At the PET-OMat-S (machine-learned potential) level, Pd4Se3S5 (P3m1, no. 156) (remark: doubtful: it includes the strain energy of another functional's geometry) shows a mixing energy relative to PdSe2 and PdS2 in the P-3m1 structure of 6.300 meV/atom.